Calculations on Al12GaY4 (No. 229) with DFT-r2SCAN yield a bulk modulus of 74 GPa.
With DFT-r2SCAN, we obtain for S2SnZr (No. 194) a computed band gap with spin-orbit coupling of 0.00 eV.